First-principles data

A15 V3Pt (space group Pm-3n, No. 223), chromium substitutional on platinum, 1 in every 8 substituted by HSE06 hybrid DFT → ΔE_sub 1.9 eV
orthorhombic Sr2Ni4Ga3Sn (space group C222, No. 21) by DFT (PBEsol) → average DOS within approximately ±0.4 eV of the Fermi level 0.593 states/eV per atom
cubic Ga4As3Bi (space group P-43m, No. 215), tin substitutional on bismuth, 1 in every 4 substituted by HSE06 hybrid DFT → computed width of the largest electronic gap close to EF 0.234 eV, computed energy of the lowest unoccupied state relative to the highest occupied state 0.000 eV
AuAg6In2 (space group C2/m) by r2SCAN+SOC → average DOS within approximately ±0.4 eV of the Fermi level 0.263 states/eV per atom
trigonal CaCuAl (space group P31m, No. 157) by DFT (PBEsol) → average DOS within approximately ±0.4 eV of the Fermi level 0.543 states/eV per atom
Mg2Rh2Si (space group P4/mbm) by DFT (PBEsol) → computed band-gap energy 0.0 eV
monoclinic AcYTl2Se4 (space group P2/m, No. 10), mercury substitutional on thallium (site 1 of 2), 1 in every 8 substituted by MVS (remark: doubtful) → total spin moment per cell 0.988 Bohr magnetons
cubic WAl12 (space group Im-3, No. 204), zirconium substitutional on aluminum, 1 in every 24 substituted by DFT-LDA (remark: doubtful: it includes the strain energy of another functional's geometry) → ΔE_sub 0.0 eV
orthorhombic iron monoaluminide (FeAl) (space group Imma, No. 74), (001) facet, 12.2 Å thick film by r2SCAN+rVV10 → average DOS within approximately ±0.2 eV of the Fermi level 0.507 states/eV per atom, DOS spin polarization near EF -32.58 %, largest atomic spin magnetic moment 2.755 Bohr magnetons
trigonal ordered Ba0.5Ca0.5PtGa (space group P-3m1, No. 164), neutral antisite calcium on the gallium sublattice, 24-atom supercell, elemental reference states by PET-MAD-S 1.6 (machine-learned potential) (remark: doubtful: it relaxed to a cell whose proportions differ from the given one's by over 8%) → formation enthalpy 0.8 eV
orthorhombic manganese tetraboride (MnB4) (space group Pnnm, No. 58), (010) facet, 8.0 Å thick film by PET-OMat-S (machine-learned potential) → surface formation energy 3.7 J m-2
orthorhombic disilicon dinitride oxide (Si2N2O) (space group Cmc21, No. 36), niobium substitutional on silicon, 1 in every 16 substituted by HSE06 hybrid DFT (remark: doubtful: two programs disagree under PBEsol) → largest atomic spin magnetic moment 0.483 Bohr magnetons
orthorhombic IrNiCu2Al4 (space group Cmm2, No. 35), neutral antisite copper on the aluminum sublattice (site 2 of 3), calculated in a cell of 32 atoms by r2SCAN+rVV10 → average DOS within approximately ±0.4 eV of the Fermi level 0.223 states/eV per atom
Rb4CuSi2O7 (space group P-1) by r2SCAN+D4 → largest atomic spin magnetic moment 0.618 Bohr magnetons
rhombohedral RbK2LaI6 (space group R3, No. 146), neutral potassium vacancy (site 1 of 2), 30-atom supercell, elemental reference states by PET-OMat-S (machine-learned potential) → formation enthalpy 3.3 eV
tetragonal titanium orthosilicate (TiSiO4) (space group P-421m, No. 113), (100) facet, 4.4 Å thick film by HSE12 → computed Eg (direct) 5.608 eV
GaSe (space group P-6m2), C substituting for Se (site 1 of 2), 1 in 16 by r2SCAN+D3(BJ) → lattice parameter a 3.737 Å, lattice constant c 15.67 Å, ΔV_atom/V_atom -3.455 %
monoclinic ordered In0.125Ga0.625Al0.25P (space group Pm, No. 6), neutral antisite indium on the phosphorus sublattice (site 6 of 8), calculated in a cell of 32 atoms by r2SCAN meta-GGA → average outward displacement of the defect's nearest neighbors 0.191 Å, maximum host-atom displacement 0.222 Å
triclinic La3Pt3Ge (space group P-1, No. 2), zinc substitutional on germanium, 1 in every 4 substituted by DFT (PBEsol) → lattice parameter a 4.229 Å, b 5.889 Å, lattice constant c 14.05 Å, mean dopant–neighbour distance over the 4 closest atoms 2.637 Å, ΔV_atom/V_atom -0.099 %
monoclinic InGa2Sb3 (space group Cc, No. 9) by HSE06 hybrid DFT → computed width of the largest electronic gap close to EF 0.517 eV, computed energy of the lowest unoccupied state relative to the highest occupied state 0.517 eV
orthorhombic ScNiSi (space group Imma, No. 74) by DFT (PBEsol) → average DOS within approximately ±0.4 eV of the Fermi level 0.685 states/eV per atom
monoclinic Y3Cu4Si2 (space group C2/m, No. 12) by HISS → computed band-gap energy 0.0 eV
MnCo3B2 (space group Fmm2), neutral Mn-on-Co antisite (next to 4 B, 7 Co and 4 Mn), 36-atom cell by SOGGA → average DOS within approximately ±0.4 eV of the Fermi level 0.874 states/eV per atom, DOS spin polarization near EF -15.32 %, total spin moment per cell 30.1 Bohr magnetons, largest atomic spin magnetic moment 2.217 Bohr magnetons
La3Pt4Zn4 (space group C2/m), Ga substituting for Zn, 1 in 12 by HSE06 hybrid DFT → ΔE_sub -0.5 eV
tetragonal MnPdNi2 (space group P4/mmm, No. 123), neutral carbon interstitial, calculated in a cell of 32 atoms by r2SCAN meta-GGA → average DOS within approximately ±0.4 eV of the Fermi level 0.579 states/eV per atom, DOS spin polarization near EF -37.79 %, total spin moment per cell 42.35 Bohr magnetons, largest atomic spin magnetic moment 3.887 Bohr magnetons
tetragonal ordered Zr2.5Ti1.5CoAg3 (space group I4mm, No. 107) by MACE-MPA-0 (machine-learned potential) → bulk modulus K 104 GPa
monoclinic Ni2AuCu8 (space group C2/m, No. 12) by MACE-MPA-0 (machine-learned potential) → bulk modulus K 144 GPa
hexagonal Mg3PtGa3Ge2 (space group P-62m, No. 189), (10-10) facet, 11.7 Å thick film by r2SCAN meta-GGA → work function Φ 3.8 eV
cubic Er3GaO (space group Pm-3m, No. 221) by r2SCAN meta-GGA (remark: doubtful: the average over energy may be far from the value at the Fermi level itself, and can even change the other way) → average DOS within approximately ±0.4 eV of the Fermi level 1.149 states/eV per atom
Ni2P2O7 (space group C2/m) by DD-r2SCANH (remark: not the ground state) → computed width of the largest electronic gap close to EF 6.304 eV, computed energy of the lowest unoccupied state relative to the highest occupied state 6.304 eV, largest atomic spin magnetic moment 1.809 Bohr magnetons
orthorhombic RbH2SeI (space group Pmma, No. 51), chlorine substitutional on iodine, doped with 25% chlorine by mBJ → computed width of the largest electronic gap close to EF 4.911 eV, computed energy of the lowest unoccupied state relative to the highest occupied state 4.911 eV
monoclinic RbZnI3 (space group C2/m, No. 12) by DFT (PBEsol) → E_form -1.1 eV per atom